{"compound": "rutile-phase TiO2 containing 2 Al in place of Ti and 1 vacant O site per 12 formula units", "system": "one special quasirandom structure, stress-free", "method": "DFT-PBEsol", "remark": "not checked against measurements", "energy relative to 0.833 rutile TiO2 + 0.083 corundum Al2O3 [meV per formula unit]": 147.2}